DFT (PBEsol) predicts that Ru$_2$Ti$_4$C$_3$N$_3$ (Pm, no. 6) has a mean distance from Ru to its 6 nearest neighbours of 2.138 Å.

DFT (PBEsol) gives RuOsP$_4$ (P2$_1$/c, no. 14) a mean distance from Ru to its 6 nearest neighbours of 2.357 Å and a mean distance from Os to its 6 nearest neighbours of 2.360 Å.